compound; space group; system; theory; remark; result
monoclinic hafnium dioxide; P21/c; Si–vacancy defect pair (Si_Hf–V_O), charge -2, on the O site with 3 Hf at 2.04 to 2.14 Å, atom: Hf with 6 O at 2.04 to 2.27 Å and 1 Si at 2.81 Å, 2.2 Å from the defect; PBEsol ΔSCF on r2SCAN geometries; "such values missed their lab check, which had only other elements; the frozen core may make Hf's shifts 10 to 20% too large; less sure, as charge may have moved towards the hole"; EB(Hf 4f) − EB(Hf 4f, perfect crystal) -1.21 eV
monoclinic HfO2(001) film on an amorphous SiO2 substrate; -; "Hf atom (bonded to 7 O at 2.04 to 2.48 Å; 2.5 Å from the defect's centre; 1.5 Å into the monoclinic HfO2 from the interface) at an O vacancy (charge +2; 0.2 Å into the monoclinic HfO2 from the interface) in a stack"; PBEsol ΔSCF on HSE06 geometries; "atoms' shifts narrowly missed their lab check; one small model of the interface; includes a wider rearrangement of the stack; atoms move off their sites; the defect has rebonded away from its first site; not converged with the cell's size; the frozen core made Hf's shifts 21% too large in test molecules"; "Hf 4f binding energy shift with respect to the average peak position within the monoclinic HfO2 without the defect 0.92 eV; Hf 4f binding-energy shift excluding final-state screening, referenced to the average inside monoclinic HfO2 without the defect 0.87 eV; final-state term of ΔEB(Hf 4f) relative to the mean EB inside defect-free monoclinic HfO2 0.05 eV"